Calculated properties

BaPbHf2O6 in Imm2
functional: LDA
theoretical band gap Eg: 3.4 eV

Cu2ZrS3 in #11, 2D sheet, 1 monolayer
functional: HISS
theoretical band gap Eg: 1.9 eV

Mg2ZnTe3 in Cc, (010) surface, 6.7 Å film
functional: HSE06
theoretical band gap Eg: 2.8 eV

CoRhF6 in R-3, (11-20) surface, 5.0 Å film
functional: HISS
theoretical band gap Eg: 3.6 eV

MgCd2Hg2S5 in #119, (100) surface, 6.2-Å-thick slab
functional: HSE06
theoretical band gap Eg: 2.1 eV

BaCu2P2 in P4/nmm, (100) surface, 8.5 Å film
functional: r²SCAN
theoretical band gap Eg: 0.0 eV

Ba2SrNBi in P4/mmm
functional: HSE06
theoretical band gap Eg: 0.3 eV

Ba2ZnNSb in #11
functional: r2SCANh
theoretical band gap Eg: 1.1 eV

Hf3ZrNi4Ga2Bi2 in #5
functional: HSEsol
theoretical band gap Eg: 0.5 eV

HfTa3Pt4Si4 in #6
functional: r²SCAN
theoretical band gap Eg: 0.0 eV

HfAu5Zn4 in #123, (110) surface, 6.6-Å-thick slab
functional: GGA-PBEsol
theoretical band gap Eg: 0.0 eV

RbSr2BiO5 in Immm
functional: MS-PBEl
theoretical band gap Eg: 1.9 eV

Y4O3 in #69
functional: r²SCAN
theoretical band gap Eg: 0.0 eV

Y2CoZn in #123, (110) surface, 4.8-Å-thick slab
functional: r²SCAN
theoretical band gap Eg: 0.0 eV

CaNi3Sb2 in C2/m
functional: HSE06
theoretical band gap Eg: 0.0 eV

Sr2MgS3 in #164, (10-10) surface, 3.5-Å-thick slab
functional: HISS
theoretical band gap Eg: 1.9 eV